When CuAgZnBr4 (P1) (P1 order with 50% unlike pairs) is calculated with DFT (LDA) (remark: doubtful: it includes the strain energy of another functional's geometry), the energy relative to the P222 ordering is 20.22 meV atom⁻¹.